At the B1WC level, CCl$_{2}$Lu$_{2}$ [R$\bar{3}$m] (at 2 GPa) shows a calculated bandgap of 1.79 eV.

According to DFT (r2SCAN), VNi3Se4 [Ima2] (remark: doubtful) has a magnetic moment per atom of 0.08 μB per atom.

According to rev-vdW-DF2, GaIn$_{3}$Sb$_{4}$Se$_{4}$Te$_{8}$ [Pm] has a lattice constant a of 7.342 Å, a lattice constant b of 4.200 Å, a cell parameter along the c axis of 19.43 Å, a crystal density of 6.282 g/cc, an average nearest-neighbor distance ⟨d$_{NN}$⟩ of 2.884 Å and a lattice angle β of the conventional cell of 99.23 deg.

According to SevenNet-l3i5 (machine-learned potential), CTaTi [R3m] has a mean atomic volume of 13.7 Å3/atom.